Calculated properties

When SnCeO4 (P4/mmm) (biaxial ε∥ = -1.5%, (001) plane) is calculated with rVV10+U+SOC, the strain energy Es is 7.366 meV per atom and the mean in-plane stress (negative in compression) is -6.259 GPa.
We ran PBEsol+D3(BJ) on GeC (R-3m) (-1.5% biaxial strain parallel to (0001), zero out-of-plane strain) and found that its strain energy Es is 9.391 meV per atom and its mean in-plane stress (negative in compression) is -7.775 GPa.
We ran PET-MAD-S 1.6 (machine-learned potential) on InScAg2S4 (I-4) ([001], [100] shear strain component = +1.2%) and found that its strain energy Es is 0.208 meV per atom and its tangential stress is 0.204 GPa.
We ran r2SCAN on 4H-ZnS (P63mc) (+0.5% uniaxial strain along [0001]) and found that its strain energy Es is 0.133 meV per atom and its uniaxial stress (tension positive) is 0.611 GPa.
When Y2C3N6 (C2/m) (biaxial ε∥ = +1.2%, (001) plane) is calculated with PET-OMat-S (machine-learned potential), the strain energy Es is 1.730 meV per atom and the mean in-plane stress (negative in compression) is 1.716 GPa.
We ran r2SCAN on Zn2Cd4Se2Te3S (P1) (biaxial ε∥ = -1%, (100) plane) and found that its strain energy Es is 1.671 meV per atom and its mean in-plane stress (negative in compression) is -0.940 GPa.
When GaAl2N3 (Immm) (-1.5% biaxial strain in the (010) plane) is calculated with r2SCAN, the strain energy Es is 6.037 meV per atom and the mean in-plane stress (negative in compression) is -7.511 GPa.
We ran optB88-vdW on HfSeH2 (R-3m) (-3% biaxial strain parallel to (0001), zero out-of-plane strain) and found that its strain energy Es is 20.52 meV per atom and its mean in-plane stress (negative in compression) is -9.245 GPa.
We ran PET-MAD-S 1.6+D3(BJ) (machine-learned potential) on HgZn3S3Te (R3m) (+0.8% uniaxial strain along [1-100]) and found that its strain energy Es is 0.220 meV per atom and its uniaxial stress (tension positive) is 0.450 GPa.
We ran MACE-MPA-0 (machine-learned potential) on CV2 (P-3m1) ([0001], [1-100] shear strain component = +1.8%) and found that its strain energy Es is 0.607 meV per atom and its tangential stress is 0.967 GPa.
When low-pressure Mg3BN3 (+1.5% biaxial strain parallel to (0001), zero out-of-plane strain) is calculated with r2SCAN+rVV10, the strain energy Es is 4.069 meV per atom and the mean in-plane stress (negative in compression) is 3.666 GPa.
We ran SevenNet-0 (machine-learned potential) on ordered MgS0.8Te0.2 (I-4m2) (biaxial ε∥ = +0.75%, (001) plane) and found that its strain energy Es is 0.445 meV per atom and its mean in-plane stress (negative in compression) is 0.374 GPa.
We ran optB86b-vdW on zinc-blende GaSb (biaxial ε∥ = -1%, (001) plane) and found that its strain energy Es is 1.422 meV per atom and its mean in-plane stress (negative in compression) is -0.806 GPa.
When PbTe (P6_3/mmc) (+1.6% strain along the [11-20] axis, no transverse cell relaxation) is calculated with MS2, the strain energy Es is 1.422 meV per atom and the uniaxial stress (tension positive) is 0.868 GPa.
When ordered Ga0.75Al0.25N (I-42m) (-4.5% strain along the [001] axis, no transverse cell relaxation) is calculated with PBEsol, the strain energy Es is 19.95 meV per atom and the uniaxial stress (tension positive) is -12.71 GPa.
We ran r2SCAN on InGa6P7 (R3m) (+2% biaxial strain in the (0001) plane, other dimensions held) and found that its strain energy Es is 10.45 meV per atom and its mean in-plane stress (negative in compression) is 3.806 GPa.
When ordered GaP0.6Sb0.4 (R3m) (+3% biaxial strain parallel to (11-20), zero out-of-plane strain) is calculated with HSE06, the strain energy Es is 22.16 meV per atom and the mean in-plane stress (negative in compression) is 4.608 GPa.
We ran rev-vdW-DF2 on 1T-HfS2 (P-3m1) ([1-100], [11-20] shear strain component = +2.4%) and found that its strain energy Es is 2.332 meV per atom and its tangential stress is 1.393 GPa.
We ran MACE-MPA-0 (machine-learned potential) on TaPt2 (Cmcm) (+1.5% uniaxial strain along [100], other dimensions held) and found that its strain energy Es is 4.862 meV per atom and its uniaxial stress (tension positive) is 6.274 GPa.
We ran r2SCAN on ordered In0.25Al0.75N (P3m1) (biaxial ε∥ = +0.8%, (0001) plane) and found that its strain energy Es is 1.691 meV per atom and its mean in-plane stress (negative in compression) is 3.071 GPa.
We ran r2SCAN+rVV10 on TaScMg2O6 (R3) (biaxial ε∥ = +1.5%, (0001) plane) and found that its strain energy Es is 5.539 meV per atom and its mean in-plane stress (negative in compression) is 5.348 GPa.
We ran PBEsol on Sc2SSe2 (Immm) (biaxial ε∥ = +3%, (001) plane) and found that its strain energy Es is 18.21 meV per atom and its mean in-plane stress (negative in compression) is 4.296 GPa.
We ran WC on Na3TeF (Pm-3m) (-2.4% biaxial strain in the (001) plane, other dimensions held) and found that its strain energy Es is 5.987 meV per atom and its mean in-plane stress (negative in compression) is -2.107 GPa.
We ran SevenNet-0 (machine-learned potential) on Nb2C (P-3m1) (biaxial ε∥ = +0.8%, (10-10) plane) and found that its strain energy Es is 1.809 meV per atom and its mean in-plane stress (negative in compression) is 2.462 GPa.
When K4H2ClBr (P2/m) (biaxial ε∥ = -3%, (001) plane) is calculated with r2SCAN, the strain energy Es is 4.545 meV per atom and the mean in-plane stress (negative in compression) is -0.885 GPa.
We ran SOGGA on Zn4CdSe4Te (R3m) (+1.6% biaxial strain parallel to (11-20), zero out-of-plane strain) and found that its strain energy Es is 4.645 meV per atom and its mean in-plane stress (negative in compression) is 2.063 GPa.
When wurtzite InP (P6_3mc) (uniaxial strain ε = +0.5% along [1-100]) is calculated with MACE-MPA-0 (machine-learned potential), the strain energy Es is 0.152 meV per atom and the uniaxial stress (tension positive) is 0.366 GPa.
We ran r2SCAN on BaCa2P2 (P-3m1) (-1.5% uniaxial strain along [11-20]) and found that its strain energy Es is 1.214 meV per atom and its uniaxial stress (tension positive) is -0.836 GPa.
We ran rMS-RPBEl on wurtzite BeO (+2% biaxial strain parallel to (10-10), zero out-of-plane strain) and found that its strain energy Es is 8.418 meV per atom and its mean in-plane stress (negative in compression) is 9.608 GPa.
When Al4CO4 (Cmc21) (-1% uniaxial strain along [010]) is calculated with r2SCAN, the strain energy Es is 0.513 meV per atom and the uniaxial stress (tension positive) is -1.321 GPa.
When ZrAg3NaSe4 (P-43m) (+2% biaxial strain parallel to (111), zero out-of-plane strain) is calculated with r2SCAN, the strain energy Es is 4.516 meV per atom and the mean in-plane stress (negative in compression) is 1.244 GPa.
When CsPSSe2 (Immm) (+0.8% uniaxial strain along [100]) is calculated with MS1, the strain energy Es is 0.081 meV per atom and the uniaxial stress (tension positive) is 0.135 GPa.